[LMBJ] WMoSTeSe2 in Cm, #8: theoretical band gap = 1.1 eV
[r2SCAN-L] pseudobrookite-type magnesium dititanate: theoretical band gap = 2.9 eV; vs measured: band gap 3.4 eV (pseudobrookite)
[HSE12s] CuGaSTe in Cc, #9, (010) face, film 12.0 angstroms in thickness: theoretical band gap = 2.4 eV
[HSEsol+SOC] tin arsenide (SnAs) in R3m, #160, nanosheet, layer number N = 1: theoretical band gap = 1.7 eV
[optB88-vdW] HfZr2S6 in R-3, #148, nanosheet, layer count 2: theoretical band gap = 1.2 eV
[PBEsol] Ba2ZnSn in Fm-3m, #225, (110) face, film 11.6 angstroms in thickness: theoretical band gap = 0.0 eV
[HSE06] Ti2AgCu3 in P3m1: theoretical band gap = 0.0 eV
[r2SCAN] ordered Ta0.25Nb0.75P2 in P1, #1: theoretical band gap = 0.0 eV